## Sr2SnS3 [C2/c], (001) surface, 11.9 Å film
PBEsol results
ionization energy: 3.65 eV

## KHO [No. 14], (010) surface, film 5.9 angstroms in thickness
HSEsol results
ionization energy: 4.90 eV

## In2AlPSb2 [No. 119], (100) surface, film 8.8 angstroms in thickness
PBEsol results
ionization energy: 4.72 eV

## La3Ta2N6 [No. 139], (101) surface, film 7.9 angstroms in thickness
HISS results
ionization energy: 2.22 eV

## MoO2 [No. 225], (110) surface, film 8.7 angstroms in thickness
TASK results
ionization energy: 3.70 eV

## HfZr2S6, freestanding sheet
r2SCAN results
ionization energy: 6.78 eV

## MgV2Cl6 [C2/m], sheet, 2 layers
rVV10 results
remark: not the ground state
ionization energy: 4.89 eV

## LaYSc2O6 [Pmn21], (110) surface, 9.3 Å film
r2SCAN results
ionization energy: 4.97 eV

## Bi2In3SbTe9 [No. 8], freestanding sheet, number of layers: 2
rVV10 results
ionization energy: 5.33 eV

## CdZn2O3 [No. 9], (010) surface, film 15.1 angstroms in thickness
r2SCAN+D4 results
ionization energy: 5.68 eV

## NbSeSI2 [P-1], sheet, 2 layers
rVV10 results
ionization energy: 5.26 eV

## Mg2Cd2S3Se [No. 8], (010) surface, film 4.1 angstroms in thickness
TASK results
ionization energy: 6.57 eV

## NaCaP [No. 216], (110) surface, film 19.0 angstroms in thickness
TASK results
ionization energy: 3.70 eV

## Bi2Sb4S3Te6 [No. 8], freestanding sheet, 1L
HLE16 results
remark: doubtful
ionization energy: 6.45 eV

## Sr2AuN [No. 11], (010) surface, film 7.8 angstroms in thickness
HISS results
ionization energy: 2.77 eV

## Tl2ZnF4 [I4/mmm], (100) surface, 4.1 Å film
HSE06 results
ionization energy: 7.46 eV

## Cd2ZnTe3 [No. 9], (010) surface, film 20.2 angstroms in thickness
r2SCAN results
ionization energy: 5.49 eV

## Hg2InSe [C2/m], (110) surface, 3.9 Å film
HISS results
ionization energy: 4.96 eV

## Sb3AsS6 [Pmc21], sheet, 2 layers
LDA results
remark: doubtful
ionization energy: 5.82 eV

## Y2LuScO6 [No. 187], (11-20) surface, film 7.2 angstroms in thickness
r2SCAN results
ionization energy: 4.81 eV

## CdSn2I6 [No. 12], freestanding sheet, 1L
LDA results
ionization energy: 6.05 eV

## MgZn4S3Te2 [No. 160], (11-20) surface, film 4.0 angstroms in thickness
LDA results
ionization energy: 6.22 eV

## CsRbAuCl [R3m], (11-20) surface, 14.4 Å film
vdW-DF-cx results
ionization energy: 4.12 eV

## Sn2Te5 [No. 12], (010) surface, film 8.6 angstroms in thickness
r2SCAN results
ionization energy: 4.90 eV